DFT results

Calculations on elpasolite Cs2LiLuCl6 with r²SCAN yield a calculated smallest direct gap of 5.859 eV.

Calculations on InAlO3 [R3m, #160] (under uniaxial strain of +1.6% in the [0001] direction) with r²SCAN yield a calculated smallest direct gap of 2.852 eV.